Calculated properties

Compound, Symmetry, System, Functional, Remark, Mean density of states in a window of roughly ±0.4 eV centred on E_F [states/eV per atom]
SrAg4Ge2, No. 10, "neutral vacancy on the germanium sublattice, calculated in a cell of 28 atoms", r2SCAN+D3(BJ), -, 0.330
PdAgSn4, P4/mmm, "Pb substituting for Sn, 1 in 16", SG4, doubtful, 0.476